* beta-Ga2O3 in C2/m, Al on Ga's site next to Mg on Ga's site, charge +1, spin 1, on the Ga site with 6 O at a mean 2.00 Å and the Ga site with 6 O at a mean 2.00 Å, about C1 symmetry, nucleus: Ga with 4 O at 1.80 to 1.93 Å, 3.63 Å from the atom with the most spin: r²SCAN on HSE06 geometries (remark: the isotropic part lacks core polarization; in a test radical the isotropic part was over 25% off the all-electron value) isotropic hf interaction constant a of ⁶⁹Ga -38.3 MHz, axial hyperfine coupling constant b of ⁶⁹Ga (with A∥ = a + 2b) 0.96 MHz
* hydroxylated wurtzite ZnO(0001), with 5.6 bridging OH per nm², reaction O-H* + O-Zn(OH)* → (O)2Zn* + H2O (condensation; following O-H* + ZnMe2 → O-ZnMe* + CH4 and then O-ZnMe* + H2O → O-Zn(OH)* + CH4; the grafted Zn is bonded to one O and one OH of the surface), 1.08 nm² cell: ωB97M-V//r²SCAN+rVV10 (remark: not checked against measurements; the polar slab has an unscreened field) E$_{rxn}$ to the isolated products, best site sampled 1.92 eV
* layered hexagonal ZnO doped with 25 cat% Be, held flat, wz (0001) in-plane lattice, ε$_{∥}$ = +2%, 1 SQS, Zn$_{36}$Be$_{12}$O$_{48}$: r²SCAN+rVV10 (remark: not checked against measurements) energy relative to the wurtzite film 179.9 meV per formula unit
* V(001)/P4mm-PbZr$_{0.5}$Ti$_{0.5}$O$_{3}$(001)/V(001) junction in short circuit, 17 cation planes thick, ending in (Zr,Ti)O2, ordered alloy, bcc V strained to fit the film, abrupt single-domain model: r²SCAN+rVV10 (remark: the same calculation in HSE06 missed its lab check; the electrode is strained by up to 5.3%; carriers spilled into the film in r2SCAN+rVV10, so barriers and fields reflect a pinned band edge, not the interface; electrons in the film probably pin an interface's barrier) electron injection barrier at the electrode from which the polarization points away 0.08 eV, electron barrier height for polarization directed toward the interface -0.16 eV, hole Schottky barrier height with polarization pointing away from the interface 2.72 eV, hole injection barrier at the electrode to which the polarization points 2.96 eV